We ran PBEsol on Hg3CdSe2Te2 in No. 160 and found that its formation energy per atom is -0.2 eV per atom.

When BaN2 in No. 15 is calculated with WC (remark: doubtful: it includes the strain energy of another functional's geometry), the formation energy per atom is -0.9 eV per atom. As measured, it has a formation enthalpy of -0.593 eV/atom (298 K).

We ran r2SCAN on Lu4Ti2MgZnN2 in No. 139 and found that its formation energy per atom is -0.8 eV per atom.

We ran LDA on In5Ga2AsSb6 in No. 160 (remark: doubtful: it includes the strain energy of another functional's geometry) and found that its formation energy per atom is -0.1 eV per atom.

We ran revTPSS on NbFe2In in No. 225 and found that its formation energy per atom is 0.0 eV per atom.

When CaPtAl2 in R3m is calculated with MS2, the formation energy per atom is -0.7 eV per atom.

We ran PET-OMat-S (machine-learned potential) on InHBr in No. 12 and found that its formation energy per atom is -0.5 eV per atom.

When Mg6Ag2Pd in No. 164 is calculated with HSE06 (remark: doubtful: it includes the strain energy of another functional's geometry), the formation energy per atom is -0.3 eV per atom.

We ran r²SCAN+D3(BJ)-ATM on Cd3In2O6 in No. 160 and found that its formation energy per atom is -1.5 eV per atom.

We ran AM05 on Al3C in No. 166 and found that its formation energy per atom is 0.0 eV per atom.

When GaAl4N2As3 in No. 119 is calculated with PET-OMAD-S (machine-learned potential), the formation energy per atom is -0.5 eV per atom.

We ran SOGGA on Sr3W2O9 in No. 166 and found that its formation energy per atom is -2.7 eV per atom.